First-principles data

isolated Sn adatom on clean wurtzite ZnO(10-10) by HSE06//r²SCAN+rVV10 (remark: the same calculation in r2SCAN+rVV10 missed its lab check on barriers; the adatom is metastable, as it's lower once it enters or rearranges the surface; assumes that the spin changes freely along the path) -> lowest hopping diffusion barrier 0.425 eV, E_d (hopping, second easiest direction) 1.374 eV
La/V co-doped tetragonal Hf0.5Zr0.5O2 (P42/nmc) with 9.38% La and 9.38% V on the cation sites, zero pressure, one Hf13Zr13La3V3O64 SQS by hybrid DFT (HSE06) (remark: not checked against measurements; the tetragonal cell is distorted, and is tetragonal only on average) -> min(a_pc, b_pc, c_pc) 5.130 Å, intermediate-length cell edge in the pseudocubic setting 5.158 Å, max(a_pc, b_pc, c_pc) 5.237 Å
CHC(O)CHCC* → CHCCHCC* + O* on Al/Ru-terminated RuAl(110) by harmonic transition-state theory on RPBE//rev-vdW-DF2 -> decadic logarithm of the forward rate coefficient in s⁻¹ at 200 °C 6.4, decadic logarithm of the forward rate coefficient in s⁻¹ at 300 °C 7.6, decadic logarithm of the forward rate coefficient in s⁻¹ at 400 °C 8.5, log10(k_rev/s⁻¹) at 300 °C, per site at unit coverages -0.6
substrate-free Hf0.5Zr0.5O2 film 3 cation layers thick, cut parallel to the (101) plane of the tetragonal P42/nmc crystal, indexing cell 3.6 × 3.6 × 5.2 Å, Hf–Zr alternating-plane order, in-plane strain relaxed, as-cut areas, bare faces by r²SCAN+rVV10 (remark: not checked against measurements) -> surface energy per unit area (mean of both faces) 1.20 J/m2
hydroxylated anatase TiO2 (001) facet with 4.7 singly coordinated OH groups per nm², Si atom (bonded to 2 H and 2 Cl, and to O of the surface) of intact adsorbed SiH2Cl2, adsorption density 0.78 nm⁻² by r²SCAN on r²SCAN+rVV10 geometries (remark: the real surface's full reconstruction is left out; partly dissociated, with a bond stretched by over 18%) -> Si Bader charge (ground state) 2.84 e, final-state Bader charge of Si, including the core-hole charge 2.23 e, adsorbate's uptake of Bader electrons in response to core ionisation (overstates the charge transfer) 0.34
CH3CH2OH on the Ru(0001) surface at a cod precoverage of 1.3 molecules nm⁻², 1.59 nm² cell, cod: 1,5-cyclooctadiene by rev-vdW-DF2 -> longest intra-adsorbate C-H bond length 1.11 Å, internal C-C bond length of the adsorbate 1.51 Å, C-O bond length of the adsorbed species 1.45 Å, O-H bond length of the adsorbed species 0.99 Å
oxygen-vacancy–hydrogen complex near the interface of m-HfO2(001) grown on a-SiO2, at a depth of 0.7 Å in monoclinic HfO2 from interface 1 by DFT (r2SCAN) (remark: one site in one model; the defect moves or rebonds away from this site; its rebonding leaves an atom further out short of a bond; includes a wider rearrangement of the stack; not checked against measurements) -> binding energy (positive if bound) relative to interstitial H 4.7 Å into the monoclinic HfO2 (Fermi level at the CBM of monoclinic HfO2) 1.23 eV
adatom of Ni on free-standing puckered monolayer SnS by hybrid DFT (HSE06) (remark: the same atoms are lower as another defect; such values missed their lab check) -> charge-state transition level (+/0) referenced to the VBM 1.16 eV, charge-state transition level (+/0) under the CBM 1.07 eV, (+1/0) charge transition level relative to the vacuum level -4.05 eV, charge-state transition level (0/-) referenced to the VBM 2.02 eV, charge-state transition level (0/-) under the CBM 0.21 eV, (0/-1) charge transition level relative to the vacuum level -3.19 eV